Calculated properties

fcc Au(110) deposited on orthorhombic Te$_2$SO$_7$(010), fit 2 by r2SCAN+rVV10 with HSE06 band edges (remark: this method failed a lab check: a barrier's change between two metals on one substrate) → φ$_{Bn}$ 0.426 eV, φ$_{Bp}$ 4.40 eV
orthorhombic BiInO$_3$(110)/brownmillerite Ba$_2$In$_2$O$_5$(100) by r2SCAN+rVV10 with HSE06 band edges → valence-band offset (BiInO$_3$ minus Ba$_2$In$_2$O$_5$) -0.335 eV, conduction-band offset (BiInO$_3$ minus Ba$_2$In$_2$O$_5$) 1.32 eV
CaHI in P4/nmm by r2SCAN+rVV10 → compression modulus 25 GPa
film of β′-NbRu(101) on bcc W(110) by r2SCAN+rVV10 → interface separation energy 6.13 J/m², shortest distance across the interface 2.72 Å, contact potential difference V$_{CPD}$ -0.525 eV
tetragonal HfO$_2$(101)/trigonal CaCd$_2$P$_2$(0001) by r2SCAN+rVV10 with HSE06 band edges → valence-band offset (HfO$_2$ minus CaCd$_2$P$_2$) -3.80 eV, conduction-band offset (HfO$_2$ minus CaCd$_2$P$_2$) 0.882 eV
SrZr$_{0.75}$Ge$_{0.25}$O$_3$/BiYO$_3$ heterojunction (substrate: LaInO$_3$(001)) by a dielectric-dependent hybrid with spin–orbit coupling (remark: this method failed a lab check: barrier for electrons) → conduction-band offset (BiYO$_3$ minus SrZr$_{0.75}$Ge$_{0.25}$O$_3$) -1.07 eV
film of cubic CaS(100) on cubic BaSnO$_3$(100), fit 3 by r2SCAN+rVV10 → interface separation energy 0.893 J/m², shortest distance across the interface 2.34 Å, interface dipole -0.496 eV
rhombohedral Mn$_3$FeSi$_4$ in #146 by DFT-r2SCAN → compression modulus 190 GPa
Fm-3m MgO(100) on Fm-3m GeTe(100) by r2SCAN+rVV10 with HSE06 band edges → valence-band offset (MgO minus GeTe) -1.94 eV, conduction-band offset (MgO minus GeTe) 4.47 eV
film of cubic ScPt(110) on cubic TiC(100) by r2SCAN+rVV10 → interface separation energy 2.36 J/m², shortest distance across the interface 2.10 Å, contact potential difference V$_{CPD}$ -0.956 eV
film of orthorhombic PtSi(101) on α-GaGeTe(0001) by r2SCAN+rVV10 → shortest distance across the interface 2.72 Å, interface dipole 0.976 eV
film of orthorhombic Ag$_3$PSe$_4$(110) on orthorhombic MgGeN$_2$(100) by r2SCAN+rVV10 → interface separation energy 1.01 J/m², shortest distance across the interface 2.15 Å, interface dipole 0.461 eV
film of ε-GaSe(0001) on tetragonal BiOF(001) by r2SCAN+rVV10 → interface separation energy 0.291 J/m², shortest distance across the interface 3.00 Å, interface dipole -0.0993 eV
tetragonal CuInSe$_2$(101)/cubic Li$_2$S(111), fit 2 by r2SCAN+rVV10 with HSE06 band edges → valence-band offset (CuInSe$_2$ minus Li$_2$S) 1.04 eV, conduction-band offset (CuInSe$_2$ minus Li$_2$S) -2.54 eV
film of tetragonal Zr$_9$S$_2$(001) on chalcopyrite AgInTe$_2$(001) by r2SCAN+rVV10 → shortest distance across the interface 2.73 Å, interface dipole -1.98 eV
L21 ScNi$_2$In, partner: Al(001), face: (1 1 0) by a learned potential, on a structure that it relaxed and DFT didn't → MLIP work of adhesion W$_{ad}$ with Al(001) (MLIP-relaxed structure, no DFT relaxation) 2.65 J/m², MLIP wetting ratio with Al(001) (MLIP-relaxed structure, no DFT relaxation) 1.13, interfacial energy γ$_{int}$ against Al(001) computed and optimized with a machine learning interatomic potential without DFT optimization 0.20 J/m²
bilayer with WS$_2$ on top of HfSe$_2$ by HSE06 with r2SCAN's spin-orbit shift → calculated band gap of HfSe$_2$ 1.13 eV, calculated band gap of WS$_2$ 2.04 eV
Pd2Si on AlGaSb2(110) by r2SCAN with HSE06 band edges (remark: this method failed a lab check: a barrier's change between two contacts on one III–V crystal; this method failed a lab check: a barrier's change between two nitrides or other such compounds on Si or Ge) → φ$_{Bn}$ 0.488 eV, φ$_{Bp}$ 0.359 eV
R32 Ni3S2(10-11) on P-62m CaP(10-10) by r2SCAN+rVV10 with HSE06 band edges (remark: this method failed a lab check: a barrier's change between two metals on one substrate) → φ$_{Bn}$ 0.756 eV, φ$_{Bp}$ 0.271 eV
P63/mmc C(0001) on R-3 ZnPtF6(12-32) by r2SCAN+rVV10 → shortest distance across the interface 2.75 Å, interface dipole -2.45 eV
Au(111) contact to ML MoS$_2$ by r2SCAN+rVV10 → unrelaxed work of adhesion 0.640 J/m², interfacial separation d$_{int}$ 2.79 Å, work function Φ of the contact 5.25 eV, vacuum-level shift ΔE$_{vac}$ upon sheet adsorption -0.444 eV
film of cubic LaB$_6$(111) on rhombohedral Sb$_2$Te$_3$(0001) by r2SCAN+rVV10 (remark: this method failed a lab check: work of separation) → interface separation energy 0.451 J/m²
film of trigonal MgI$_2$(0001) on tetragonal GeO$_2$(100) by r2SCAN+rVV10 → interface separation energy 0.194 J/m², shortest distance across the interface 3.26 Å, interface dipole -0.140 eV
I4/m Nb4N5(100) on Pnnm CuSe2(101) by r2SCAN+rVV10 → interface separation energy 1.75 J/m², shortest distance across the interface 2.52 Å, contact potential difference V$_{CPD}$ -2.06 eV